DFT results

We ran r²SCAN on HSE06 geometries on Mg replacing Si (MgSi) in 3C-SiC (3C polytype, charge +1, spin 3/2, about Td symmetry, nucleus: C with 4 Si at 1.88 to 1.89 Å, 2.92 Å from the atom with the most spin, mean of 12 alike) and found that its N↑ − N↓ in the atom's Voronoi cell is 0.054 electrons.